DFT results

When tetragonal WO3 (space group #129) is calculated with HSE06@PBE, the theoretical band gap is 2.18 eV. As measured, WO3 (P21/c) has a band gap of 2.75 eV (crystalline).
When HfNbO4 (space group #166) ((0001) plane strained biaxially by -3%) is calculated with r2SCAN meta-GGA, the density of states N(E) averaged over approximately E_F ± 0.2 eV is 0.738 states/eV per atom.
When Ni2Ge (space group #194) is calculated with DFT (PBE), the unit cell dimension a is 4.027 angstrom, the cell parameter along the c axis is 5.097 angstrom, the calculated density is 8.816 g/cm³, the average distance from each atom to its closest neighbor is 2.400 angstrom, the distance from germanium to the closest atom in its first coordination shell is 2.325 angstrom and the distance from Ge to its farthest first-shell neighbor is 2.651 angstrom. Measurements on it find a = 3.96 Å (NiAs type).
We ran DFT (PBEsol) on NaCl-type SrO (at a pressure of 4 GPa) and found that its theoretical band gap is 3.22 eV. As measured, SrO (Fm-3m) at ambient pressure has a band gap of 5.77 eV.
We ran r2SCAN meta-GGA on WReTe4 (space group #11) and found that its density of states N(E) averaged over approximately E_F ± 0.4 eV is 0.392 states/eV per atom.
We ran PBE+U on AgMnVO5 (space group Pmn21) and found that its unit cell dimension a is 3.641 angstrom, its lattice parameter b is 5.277 angstrom and its cell parameter along the c axis is 11.63 angstrom.
When CdCO3 (space group #167) (with the lattice vectors of MgCO3) is calculated with DFT-LDA, the theoretical band gap is 3.57 eV.
When TaNbS5 (space group #38) is calculated with DFT (PBE), the unit cell dimension a is 4.764 angstrom, the lattice parameter b is 4.911 angstrom, the cell parameter along the c axis is 14.80 angstrom, the calculated density is 4.165 g/cm³, the average distance from each atom to its closest neighbor is 2.392 angstrom and the distance from sulfur to the closest atom in its first coordination shell is 2.347 angstrom.